DFT results

zinc-blende aluminum phosphide, +3.6% uniaxial strain along [111], other dimensions held; DFT-PBEsol; energy difference ΔE with respect to the unstrained lattice: 13.15 meV atom⁻¹; uniaxial tensile stress (negative in compression): 5.669 GPa
HfMgZn (space group I4mm); PET-OMat-S (machine-learned potential); elastic stiffness coefficient c44: 59.43 GPa; νH: 0.275; longitudinal sound velocity vl (polycrystalline): 3.990 km s⁻¹; polycrystalline shear wave velocity: 2.224 km s⁻¹; Debye temperature from elastic wave velocities: 275.0 K
Br2ClCs3 (space group Cmcm); DFT-PBEsol; average volume per atom: 44.5 Å³/atom
AgNi4Sn (space group F-43m); PET-OMat-S (machine-learned potential); E_form: 0.03 eV per atom